Within HSE06 at r²SCAN's lattice, Al on In's site in bixbyite In2O3 in Ia-3 (charge +1, C2 symmetry, local vibrational mode: the 2nd highest of 2, mostly of atoms other than the defect's Al, in a phonon gap) (remark: its lab check passed, but had no case like this; may lie within the host's longitudinal optical band) is found to have a harmonic wavenumber of 269 cm-1.
Within HSE06, the (N_{Se}–Ta_{W}) defect complex in 2H-WSe2 (2H polytype, at the measured lattice, charge 0, Cs symmetry, local vibrational mode: the 2nd highest of 4) is found to have a harmonic wavenumber of 605 cm-1.
Within rev-vdW-DF2, the band of the bend of GeH bonded to three Ge (8 modes per cell) at the reacting site before the step S-H* + HfCl4 → S-HfCl3* + HCl on (SH + H)/Ge(100)-(2×1) with one pair on every dimer and all pairs oriented alike along the row (1.3 nm² supercell) is found to have a harmonic wavenumber (intensity-weighted mean) of 510 cm-1.
The band of the O-H stretch of OH bonded to Si (one mode per cell) at the reacting site after the step Al-O-H* + HfCl4 → Al-O-HfCl3* + HCl (earlier: AlMe3 monomer binds at O-H and loses Me as CH4, then H2O replaces the grafted group's Me with OH, releasing CH4 (twice)) on α-cristobalite SiO2(101) with 4.9 single silanols per nm² (1.6 nm² cell) was studied in r²SCAN+rVV10 (remark: such values missed their lab check in r2SCAN+rVV10; the product may have lower forms), where its harmonic wavenumber equals 3818 cm-1, its anharmonic wavenumber (Morse estimate) equals 3632 cm-1 and its harmonic wavenumber with D in place of H equals 2780 cm-1.
Within r2SCAN, the Al_{Y} defect in cubic Y2O3 (charge -1, C1 but nearly C2 symmetry, further mode above the host's phonon bands: the only one, largest on an O with 3 Y as neighbours) is found to have a harmonic wavenumber of 648 cm-1.
The band of the symmetric N-C stretch of CH3 bonded to N (one mode per cell) at the reacting site after the step SiMe3(NMe2) → SiMe3* + NMe2* on Mo(110), with half a layer of O in threefold hollows (2×1) (1.1 nm² cell) was studied in rev-vdW-DF2 (remark: such values missed their lab check in r2SCAN+rVV10; the product may have lower forms), where its harmonic wavenumber equals 899 cm-1.
Within r2SCAN, the (B_{Ga}–N_{i}) defect complex in wurtzite GaN (charge +1, Cs symmetry, local vibrational mode: the 2nd highest of 8) is found to have a harmonic wavenumber of 807 cm-1 and a harmonic wavenumber (¹⁰B in place of ¹¹B at the defect's B) of 829 cm-1.
The band of the rock of SiH3 bonded to Si (2 modes per cell) at the reacting site after the step Si2H6(g) → SiH3* + SiH3* (at the two atoms of one dimer (bare Si and bare C)) on otherwise hydrogen-saturated 2×1 silicon (001) surface (2.4 nm² supercell) was studied in rev-vdW-DF2 (remark: the product may have lower forms), where its harmonic wavenumber (intensity-weighted mean) equals 495 cm-1.
The band of the antisymmetric Si-N stretch of N bonded to Hf and two Si (one mode per cell) at the reacting site before the step N-HfCl2(NH2)* + NH3 → N-HfCl(NH2)2* + HCl (earlier: HfCl4 binds at N-H and loses Cl as HCl, then NH3 replaces the grafted group's Cl with NH2, releasing HCl) on (0001)-oriented β-Si3N4 with 6.0 NH2 and 6.0 NH surface species per nm² (1.5 nm² supercell) was studied in PBEsol (remark: such values missed their lab check in r2SCAN+rVV10), where its harmonic wavenumber equals 1052 cm-1.
The (N_{O}–Zn_{i}) defect complex in zincite (ZnO) (charge +1, C1 symmetry, local vibrational mode: the 2nd highest of 3 found about its light atoms) was studied in PBEsol at r²SCAN's lattice (remark: its lab check passed, but had no case like this; may lie within the host's longitudinal optical band), where its harmonic wavenumber equals 582 cm-1.
Within RPBE at r²SCAN's lattice, the (N_{O}–Si_{Hf}) defect complex in ordered Hf0.5Zr0.5O2 in Pc, no. 7 (polar orthorhombic phase, Hf and Zr in alternate (001) planes, charge -1, at a 4-fold site of O, C1 symmetry, local vibrational mode: the highest of 3, mainly a stretch of Si-N) (remark: its lab check passed, but had no case like this) is found to have a harmonic wavenumber of 992 cm-1.
Within r²SCAN+rVV10, the band of the bend of CH bonded to two C and Hf (mixed with the C-C stretch of CH bonded to two C and Hf; the 4th highest in wavenumber of 6 such; 4 modes per cell) at the reacting site after the step O-H* + HfCp2Cl2 → O-Hf(C5H5)2Cl* + HCl on hydroxyl-terminated monoclinic HfO2(-111) with 2.3 terminal and 2.3 bridged OH per nm² (1.3 nm² supercell) (remark: such values missed their lab check in r2SCAN+rVV10; the product may have lower forms) is found to have a harmonic wavenumber (intensity-weighted mean) of 1039 cm-1 and a harmonic wavenumber with D in place of H of 793 cm-1.
Within rev-vdW-DF2, the band of the W-C stretch of C bonded to O and W (2 modes per cell) at the reacting site after the step W(CO)6 → W(CO)5* + CO* on bare ruthenium (0001) substrate (1.0 nm² supercell) (remark: such values missed their lab check in r2SCAN+rVV10; the product may have lower forms) is found to have a harmonic wavenumber (intensity-weighted mean) of 391 cm-1.
Within RPBE at r²SCAN's lattice, the (N_{As}–Si_{Ga}) defect complex in ZB GaAs (charge -1, Cs symmetry, local vibrational mode: the 2nd highest of 5) is found to have a harmonic wavenumber (64-site cell, one k-point) of 538 cm-1.
The (C_{Si}–H_{i}) defect complex in zincblende Si0.5Ge0.5 in F-43m, no. 216 (an ordered alloy, charge 0, C3v symmetry, local vibrational mode: the 2nd highest of 4, a bend or wag of H across its bond to C, 2-fold degenerate) was studied in r2SCAN, where its harmonic wavenumber equals 940 cm-1, its harmonic wavenumber (64-site cell, one k-point) equals 937 cm-1, its harmonic wavenumber (D in place of the defect's H) equals 704 cm-1 and its harmonic wavenumber (¹³C in place of ¹²C at the defect's C) equals 938 cm-1.
Interstitial C next to interstitial O in 4H-SiC in P63mc (4H polytype, charge -2, C1 symmetry, local vibrational mode: the 2nd highest of 4 found about its light atoms) was studied in r2SCAN, where its harmonic wavenumber equals 1106 cm-1, its harmonic wavenumber (¹³C in place of ¹²C at the defect's C) equals 1090 cm-1, its harmonic wavenumber (¹⁸O in place of ¹⁶O at the defect's O) equals 1103 cm-1 and its harmonic wavenumber (¹³C in place of ¹²C at a C 1.47 Å from the defect's C) equals 1090 cm-1.